Simulation summary

When Al substituting for Sn in Mg7Sn (I4/mmm) (1 in 9) is calculated with TPSS (remark: doubtful: it includes the strain energy of another functional's geometry), the substitution energy is 0.69 eV. We ran DFT-r2SCAN on Al replacing Sn (Al_Sn) in SnPd7 (Fm-3m) (on 1 of 4 sublattice sites) and found that its substitution energy is -0.48 eV.